crystal  symmetry  case  method  substitution energy E_sub [eV]
tetragonal Pd12AgSn3  P4/mmm  Bi incorporated on the Sn sublattice (BiSn) (site 1 of 2), 1 in 6  r2SCAN  0.95